anatase TiO₂ [I4₁/amd], Pb incorporated on the Ti sublattice
functional: r2SCAN meta-GGA
Q_Bader(Pb), q = 0: 2.31 e